At the r2SCAN+SOC level, a neutral vanadium-on-Si antisite (next to 2 Hf, 2 Si and 4 Ti) in triclinic HfSi8Ti2V in P1 (36-atom cell, from the pure elements) (remark: doubtful: it includes the strain energy of another functional's geometry) shows a formation enthalpy of 0.88 eV.
At the MACE-MPA-0 (machine-learned potential) level, neutral V_Mg in tetragonal BaMg2PtSi in I4mm (25-atom cell, from the pure elements) shows a formation enthalpy of 1.79 eV.
According to r2SCAN+rVV10, neutral Pb_Ca in monoclinic CaPbS4Sr2 in P2/m (32-atom cell, from the pure elements) (remark: doubtful: it includes the strain energy of another functional's geometry) has a formation enthalpy of 3.50 eV.
At the DFT-HSE06 level, a neutral In vacancy (site 3 of 4) in IrIn5 in Pmma (24-atom cell, In-rich) (remark: doubtful: it includes the strain energy of another functional's geometry) shows a formation enthalpy of 0.91 eV.
At the DFT-PBEsol level, neutral V_Y (7-fold site) in orthorhombic NbO7Y3 in C2221 (44-atom cell, from the pure elements) shows a formation enthalpy of 13.74 eV.
At the DFT-PBEsol level, neutral Pt_As in hexagonal AsCaPt in P-6m2 (24-atom cell, from the pure elements) shows a formation enthalpy of 1.71 eV.
At the DFT-r2SCAN level, neutral V_Y (next to 7 Ga and 1 Zn) in trigonal Ga2Y3Zn in P-3m1 (36-atom cell, from the pure elements) shows a formation enthalpy of 1.63 eV.
According to DFT-r2SCAN, neutral V_Mo in tetragonal MoNiPdPt in P4mm (32-atom cell, from the pure elements) has a formation enthalpy of 2.22 eV.
According to WC, neutral V_Ag in orthorhombic AgAu3 in Pmm2 (32-atom cell, Ag-rich) (remark: doubtful: it includes the strain energy of another functional's geometry) has a formation enthalpy of 1.31 eV.
According to DFT-PBEsol, neutral Sn_Bi in cubic Ba2BiO6Sn in Fm-3m (40-atom cell, from the pure elements) has a formation enthalpy of -2.03 eV.
According to PET-OMat-S (machine-learned potential), neutral V_Pt (site 2 of 3) in tetragonal Ca2GaPt4Zn3 in P-4m2 (30-atom cell, from the pure elements) has a formation enthalpy of 1.44 eV.
At the DFT-HSE06 level, neutral V_Te in orthorhombic CdPb2Se2Te in Immm (30-atom cell, from the pure elements) (remark: doubtful: it includes the strain energy of another functional's geometry) shows a formation enthalpy of 2.21 eV.
At the DFT (LDA) level, neutral V_Cd (next to 1 O) in trigonal Cd2OS in P3m1 (36-atom cell, from the pure elements) (remark: doubtful: it includes the strain energy of another functional's geometry) shows a formation enthalpy of 3.65 eV.
At the MACE-MPA-0 (machine-learned potential) level, neutral V_In in cubic In3Na in Pm-3m (32-atom cell, In-rich) shows a formation enthalpy of 0.45 eV.
According to DFT-PBEsol, neutral Sn_i in orthorhombic Ga2SnSrZn in Imm2 (25-atom cell, from the pure elements) has a formation enthalpy of 2.88 eV.
According to DFT-HSE06, a neutral Fe vacancy in FeOBr in P2/c (24-atom cell, from the pure elements) (remark: doubtful: it includes the strain energy of another functional's geometry) has a formation enthalpy of 7.59 eV.